Computed values

Substitutional Zn on the B site in cubic BN (boron nitride) in F-43m (in its lowest form at each charge) was studied in HSE06 hybrid DFT (remark: not checked against measurements), where its change in charged-state formation energy at EF = VBM, q = -1, hydrostatic ΔV/V = -1.5% equals 381 meV, its change in charged-state formation energy at EF = VBM, q = -1, hydrostatic ΔV/V = +1.5% equals -372 meV, its formation energy relative to the unstrained crystal at -2% biaxial strain in the (001) plane, most stable orientation, defect charge -1, Fermi energy at the valence band edge equals 678 meV, its formation energy relative to the unstrained crystal at +2% biaxial strain in the (001) plane, most stable orientation, defect charge -1, Fermi energy at the valence band edge equals -962 meV, its strain-induced shift in formation energy for the lowest-energy defect orientation, uniaxial stress along [110], -1% strain, q = -1, EF = E_VBM equals 143 meV and its strain-induced shift in formation energy for the lowest-energy defect orientation, uniaxial stress along [110], +1% strain, q = -1, EF = E_VBM equals -245 meV.